DFT results

* ordered Sc<sub>0.5</sub>Al<sub>0.5</sub>N (space group No. 160), 4 GPa: r²SCAN (remark: doubtful) mean electron effective mass 1.71 electron masses
* BiYO<sub>4</sub> (space group No. 13): HSE mean electron effective mass 0.40 electron masses
* ordered Hg<sub>0.5</sub>Zn<sub>0.5</sub>Se (space group No. 122): r²SCAN mean electron effective mass 0.05 electron masses
* HgAu<sub>2</sub>GeS<sub>2</sub>Te<sub>2</sub> (space group No. 5): optB88-vdW mean electron effective mass 0.29 electron masses
* Ti<sub>2</sub>HfBa<sub>3</sub>O<sub>9</sub> (space group No. 164): LDA+U mean electron effective mass 0.67 electron masses
* CuNa<sub>2</sub>RbO<sub>2</sub> (space group No. 107): GGA-PBEsol mean electron effective mass 0.62 electron masses
* Al<sub>2</sub>AgLiS<sub>4</sub> (space group No. 82): vdW-DF-cx mean electron effective mass 0.30 electron masses
* GaMg<sub>2</sub>CuS<sub>4</sub> (space group No. 82): MVS mean electron effective mass 0.28 electron masses
* TlPS<sub>2</sub>Se<sub>2</sub> (space group No. 1): DFT-LDA mean electron effective mass 0.16 electron masses
* ordered AlP<sub>0.4</sub>Sb<sub>0.6</sub> (space group No. 160): DFT-LDA (remark: doubtful: the gap is so narrow that the bands may be inverted) mean electron effective mass 0.13 electron masses
* ordered Mg<sub>0.2</sub>Hg<sub>0.2</sub>Zn<sub>0.6</sub>S<sub>0.6</sub>Te<sub>0.4</sub> (space group No. 8): r²SCAN mean electron effective mass 0.15 electron masses
* CdAg<sub>2</sub>I<sub>4</sub> (space group No. 111): GFN1-xTB (tight binding) mean electron effective mass 0.33 electron masses
* CsRbLi2Hg2S4 (space group Cmm2): GGA-PBEsol mean electron effective mass 0.56 electron masses
* MgBaAsCl (space group No. 129): vdW-DF-cx mean electron effective mass 0.33 electron masses
* InLiS<sub>2</sub> (space group No. 141): GGA-PBEsol mean electron effective mass 0.48 electron masses
* KGeP (space group No. 160): GGA-PBEsol mean electron effective mass 0.31 electron masses
* ordered Mg<sub>0.75</sub>Hg<sub>0.25</sub>S (space group No. 65): rMGGAC mean electron effective mass 0.28 electron masses
* VTlF<sub>6</sub> (space group No. 166): HSE mean electron effective mass 3.33 electron masses
* Cs2KRbAgAuP2 (space group P1): AM05 (remark: doubtful) mean electron effective mass 0.35 electron masses
* Na3AgF3Br (space group Pm-3m): GGA-PBEsol mean electron effective mass 0.45 electron masses
* Y2SSe2 (space group C2/m): GGA-PBEsol (remark: doubtful) mean electron effective mass 0.37 electron masses
* AlInBAs3 (space group Pmn21, orthorhombic): GGA-PBEsol (remark: doubtful: the gap is so narrow that the bands may be inverted) mean electron effective mass 0.36 electron masses
* ordered Mg<sub>0.5</sub>Zn<sub>0.5</sub>InF<sub>3</sub> (space group No. 225): AM05+U mean electron effective mass 0.41 electron masses
* ordered Sr<sub>3</sub>Si<sub>0.5</sub>Ge<sub>0.5</sub>O (space group No. 44): HISS mean electron effective mass 0.14 electron masses